## tetragonal CGe3Si2 in I-4m2, ε_biax = +0.5% in the (001) plane
GFN1-xTB (tight binding) results
density of states N(E) averaged over approximately E_F ± 0.2 eV: 0.050 states/eV per atom
strain-induced change in total energy: 0.414 meV atom⁻¹
mean in-plane normal stress in the tension-positive convention: 0.691 GPa

## tetragonal P3Y2Zr in I4/mmm
r2SCAN+SOC results
density of states N(E) averaged over approximately E_F ± 0.2 eV: 0.253 states/eV per atom

## AlTe in R-3m, -0.75% biaxial strain in the (0001) plane
r2SCAN+D3(BJ) results
calculated energy band gap: 1.28 eV

## HgZnO2 in C222
DFT-PBEsol results
lowest zone-center optical phonon frequency (negative if imaginary): 18.86 cm^-1